DFT results

DFT (LDA) predicts that GeMg2O6Si [Cm, monoclinic] (remark: doubtful: it includes the strain energy of another functional's geometry) has a formation energy of -2.59 eV atom⁻¹.
DFT-PBEsol predicts that Ag7Pt3 [Pmm2, orthorhombic] has a formation energy of 0.02 eV atom⁻¹.
DFT-HSE06 predicts that MgRhZr [Pnma, orthorhombic] (remark: doubtful: it includes the strain energy of another functional's geometry) has a formation energy of -0.67 eV atom⁻¹.
SevenNet-0 (machine-learned potential) predicts that C4Cr2NbTa [R-3m, rhombohedral] has a formation energy of -0.19 eV atom⁻¹.
MACE-MPA-0 (machine-learned potential) gives CrFePd6 [P4/mmm] a formation energy of -0.10 eV atom⁻¹.
DFT-r2SCAN gives Ba4Hg2As3P [Cm] a formation energy of -1.06 eV atom⁻¹.
MACE-MPA-0 (machine-learned potential) gives Bi3InS2SeTe3 [Imm2, orthorhombic] a formation energy of -0.12 eV atom⁻¹.
SevenNet-l3i5+D3(BJ) (machine-learned potential) gives Cd5S2SeTe2 [Cm, monoclinic] a formation energy of -0.51 eV atom⁻¹.